compound  case  functional  remark  shortest bond length Co-Si [Å]  longest bond length Co-Si [Å]  bond length Co-C (to the adsorbate) [Å]
bare CoSi2(111) slab whose topmost trilayer is Si–Co–Si  surface Co atom (bonded to 7 Si, and to C of the adsorbate; 0.5 Å below the adsorbate-free surface's top heavy atom) beside intact adsorbed Co2(CO)8, coverage 0.91 × 10¹⁴ cm⁻²  r2SCAN+rVV10  at best metastable, as a reacted form is lower  2.28  2.42  1.84